Ge:Ga (N_Ga = 10^20.05 cm⁻³, T_growth = 700 °C) by VASP (PBEsol with hybrid band edges) → common logarithm of the number of holes per cubic centimeter 20.05, log₁₀ of the charge carried by compensating defects in e per cm³ 12.63, log₁₀ solid solubility (cm⁻³) 20.49
GaP, doped with 10^16.9 cm⁻³ Be, grown at 720 °C with anion share 0.5 by VASP (PBEsol with hybrid band edges) → common logarithm of the number of holes per cubic centimeter 16.88, acceptor energy level 0.0392 eV, supersaturation expressed as a chemical potential difference -0.751 eV